| compound | case | theory | remark | core-level C 1s binding-energy shift (relative to C bonded to 2 H, O and C in gaseous SiMe3(OEt)) [eV] | initial-state part of the C 1s shift (relative to C bonded to 2 H, O and C in gaseous SiMe3(OEt)) [eV] | final-state (screening) part of the C 1s shift (relative to C bonded to 2 H, O and C in gaseous SiMe3(OEt)) [eV] |
|---|---|---|---|---|---|---|
| a-SiO₂ functionalized with OH at 4.1 groups/nm² | C atom (in a molecule with no bond to the surface; bonded to 2 H, O and C) of intact adsorbed SiMe3(OEt), adsorbate coverage of 0.69 per nm² | r²SCAN ΔSCF on r²SCAN+rVV10 geometries | not checked against measurements; one small patch, and a learned potential made the glass; the surface is metastable, as it has a lower form | -0.05 | 0.58 | -0.63 |